| formula | space group | system | theory | remark | result |
|---|---|---|---|---|---|
| rutile-type ruthenia | - | +1% biaxial strain in the (110) plane | AM05 | - | average DOS within approximately ±0.2 eV of the Fermi level 0.612 states/eV per atom; E_strain 4.114 meV/atom; mean biaxial stress (tension positive) 6.717 GPa |
| In3GaN3Sb | P3m1 | - | HSE06 | - | average DOS within approximately ±0.2 eV of the Fermi level 0.139 states/eV per atom |
| NiZn2Al | P63/mmc | - | revTPSS | - | average DOS within approximately ±0.2 eV of the Fermi level 0.256 states/eV per atom |
| Pt5CdSi | P4/mmm | - | SG4 | - | average DOS within approximately ±0.2 eV of the Fermi level 0.631 states/eV per atom; G_VRH 71.36 GPa; polycrystalline Young's modulus (Hill) 193.8 GPa; elastic constant C11 299.2 GPa; elastic constant C12 216.4 GPa; elastic constant C13 178.4 GPa |
| CsCl-type RhIn | Pm-3m | +1% uniaxial strain along [111] | r2SCAN+rVV10 | - | average DOS within approximately ±0.2 eV of the Fermi level 0.582 states/eV per atom; average vF 3.902 10⁵ m/s; E_strain 1.032 meV/atom; tension-positive uniaxial stress 2.054 GPa |
| Zr2SiC | P63/mmc | - | PBEsol | - | average DOS within approximately ±0.2 eV of the Fermi level 0.345 states/eV per atom |
| Ta5VCr2 | I4/mmm | +4.5% biaxial strain in the (110) plane | PBEsol | - | average DOS within approximately ±0.2 eV of the Fermi level 1.177 states/eV per atom; E_strain 48.55 meV/atom; mean biaxial stress (tension positive) 11.87 GPa |
| Mn2IrCo2PdGa2 | P-4m2 | +1.2% biaxial strain in the (001) plane | BEEF-vdW | - | average DOS within approximately ±0.2 eV of the Fermi level 0.332 states/eV per atom; spin polarization near EF 62.65 %; largest on-site spin moment 3.324 Bohr magnetons |
| La2Pd2Tl | P4/mbm | at 1.5 GPa | PBEsol | doubtful | average DOS within approximately ±0.2 eV of the Fermi level 0.548 states/eV per atom |
| Ti2CoNiSi2 | R3m | +3% biaxial strain in the (0001) plane, other dimensions held | PBEsol | doubtful: the average over energy may be far from the value at the Fermi level itself, and can even change the other way | average DOS within approximately ±0.2 eV of the Fermi level 0.746 states/eV per atom |
| VSn | P6/mmm | -2% biaxial strain in the (10-10) plane | r2SCAN | - | average DOS within approximately ±0.2 eV of the Fermi level 0.726 states/eV per atom; E_strain 12.64 meV/atom; mean biaxial stress (tension positive) -5.212 GPa |
| Ti5Zr | Amm2 | on the lattice of Ti5Nb | PBEsol | - | average DOS within approximately ±0.2 eV of the Fermi level 1.383 states/eV per atom |